Task: estimate the SCAN+rVV10 result for Cd1 K1 Na1 S4 Sn1 (space group I-4, No. 82) (remark: doubtful: the cell and its end members may not have kept one structure).
Answer: energy of mixing from K2CdSnS4 and Na2CdSnS4 in the I-4 structure -20.56 meV/atom